According to r²SCAN-L, MgNi [P4/mmm] has a near-Fermi-level density of states (DOS, window half-width ≈ 0.2 eV) of 0.402 states/eV per atom and a Fermi velocity averaged over the Fermi surface of 5.539 10⁵ m/s.